formula	space group	theory	result
GeNb3S6	#193	DFT (r2SCAN)	states at the Fermi level per eV per atom of its element (Ge 4s) 0.016; states at the Fermi level per eV per atom of its element (Ge 4p) 0.075; states at the Fermi level per eV per atom of its element (Nb 4d) 0.74; states at the Fermi level per eV per atom of its element (S 3p) 0.079
V5Mn4P4	#87	DFT (r2SCAN)	states at the Fermi level per eV per atom of its element (V 3d) 1.03; states at the Fermi level per eV per atom of its element (Mn 3d) 0.74; states at the Fermi level per eV per atom of its element (P 3p) 0.065
Ce2PdIn8	P4/mmm	DFT (r2SCAN)	states at the Fermi level per eV per atom of its element (Ce 5d) 0.46; states at the Fermi level per eV per atom of its element (Ce 4f) 0.89; states at the Fermi level per eV per atom of its element (Pd 4d) 0.16; states at the Fermi level per eV per atom of its element (In 5s) 0.066; states at the Fermi level per eV per atom of its element (In 5p) 0.24
Pd3AuB	#221	DFT (r2SCAN)	states at the Fermi level per eV per atom of its element (Pd 4d) 0.065; states at the Fermi level per eV per atom of its element (Au 5d) 0.028; states at the Fermi level per eV per atom of its element (B 2p) 0.092
MgHf12In3	#123	DFT (r2SCAN)	states at the Fermi level per eV per atom of its element (Hf 5d) 0.94; states at the Fermi level per eV per atom of its element (In 5s) 0.019; states at the Fermi level per eV per atom of its element (In 5p) 0.21
La3YRh8	#160	DFT (r2SCAN)	states at the Fermi level per eV per atom of its element (La 5d) 0.24; states at the Fermi level per eV per atom of its element (La 4f) 0.032; states at the Fermi level per eV per atom of its element (Y 4d) 0.19; states at the Fermi level per eV per atom of its element (Rh 4d) 0.44
Nb4ZnC2As	#187	DFT (r2SCAN)	states at the Fermi level per eV per atom of its element (Nb 4d) 0.56; states at the Fermi level per eV per atom of its element (Zn 3d) 0.016; states at the Fermi level per eV per atom of its element (C 2p) 0.065; states at the Fermi level per eV per atom of its element (As 4s) 0.024; states at the Fermi level per eV per atom of its element (As 4p) 0.073
CoPd3	#139	DFT (r2SCAN)	states at the Fermi level per eV per atom of its element (Co 3d) 0.94; states at the Fermi level per eV per atom of its element (Pd 4d) 0.80
Ta6SnSb	#200	DFT (r2SCAN)	states at the Fermi level per eV per atom of its element (Ta 5d) 0.88; states at the Fermi level per eV per atom of its element (Sn 5s) 0.011; states at the Fermi level per eV per atom of its element (Sn 5p) 0.097; states at the Fermi level per eV per atom of its element (Sb 5s) 0.007; states at the Fermi level per eV per atom of its element (Sb 5p) 0.070
Hf2ZrMo	P4/mmm	DFT (r2SCAN)	states at the Fermi level per eV per atom of its element (Hf 5d) 0.93; states at the Fermi level per eV per atom of its element (Zr 4d) 1.77; states at the Fermi level per eV per atom of its element (Mo 4d) 1.57
WMnAl2	P4mm	DFT (r2SCAN)	states at the Fermi level per eV per atom of its element (W 5d) 0.40; states at the Fermi level per eV per atom of its element (Mn 3d) 0.42; states at the Fermi level per eV per atom of its element (Al 3p) 0.042
Sr2Pd6Ge3	#189	DFT (r2SCAN)	states at the Fermi level per eV per atom of its element (Sr 4d) 0.24; states at the Fermi level per eV per atom of its element (Pd 4d) 0.25; states at the Fermi level per eV per atom of its element (Ge 4s) 0.030; states at the Fermi level per eV per atom of its element (Ge 4p) 0.56